Simulation summary

DFT (PBE) gives the cobalt nickel silicide CoNiSi4 (P4/mmm) ((001)-plane biaxial strain: +2%, cell clamped out of plane) a DOS within ~0.2 eV of EF of 0.197 states/eV per atom. MACE-MPA-0 (machine-learned potential) gives the niobium zirconium oxide Nb3ZrO8 (Pmm2) (remark: without LO-TO splitting) an ω_max(Γ) of 568 cm-1. PET-OMat-S (machine-learned potential) gives the hafnium cobalt germanide Hf4Co7Ge6 (Im-3m) (under biaxial strain of -1.2% in the (110) plane) a volume per atom of 14.0 Å^3/atom. DFT (PBE) predicts that monoclinic WO3 (P21/c) (+2% uniaxial strain along [100]) has a calculated Eg^dir of 1.235 eV. As measured, unstrained WO3 (P21/c) has a smallest direct gap of 3.5 eV (direct optical gap, photoelectrochemical).